Calculated properties

## Ba2ZnS3 (Pnma), -0.5% biaxial strain in the (001) plane
PBE results
longest distance from Zn to its first shell of neighbours: 2.475 Å
strain normal to the (001) plane: 0.380 %

## ordered Cd0.25Zn0.75O (Amm2), +1.5% biaxial strain in the (001) plane
PBE results
longest distance from Zn to its first shell of neighbours: 2.068 Å
strain normal to the (001) plane: -2.342 %

## zinc metavanadate (C2), +2.4% biaxial strain in the (001) plane
PBE results
remark: doubtful: this method may have relaxed the cell to another structure than the given one
longest distance from Zn to its first shell of neighbours: 1.958 Å
strain normal to the (001) plane: -1.549 %

## ordered Mg0.5Zn0.5SiN2 (Pc), +1% biaxial strain in the (001) plane
PBE results
longest distance from Zn to its first shell of neighbours: 2.107 Å
strain normal to the (001) plane: -0.707 %

## ordered CaMg1.75Zn0.25 (Amm2), +2% biaxial strain in the (001) plane
PBEsol results
longest distance from Zn to its first shell of neighbours: 3.629 Å
strain normal to the (001) plane: -1.280 %

## Cd2ZnS2Se (Imm2), -1.2% uniaxial strain along [010]
PBEsol results
longest distance from Zn to its first shell of neighbours: 2.455 Å
mean transverse strain: 0.406 %

## ordered Mg0.25Zn0.75O (Amm2), +1% uniaxial strain along [100]
PBEsol results
longest distance from Zn to its first shell of neighbours: 2.023 Å
mean transverse strain: -0.477 %

## MnNiZn2Te4 (Pmm2), -2% biaxial strain in the (001) plane
PBE results
remark: doubtful
longest distance from Zn to its first shell of neighbours: 2.668 Å
strain normal to the (001) plane: 2.857 %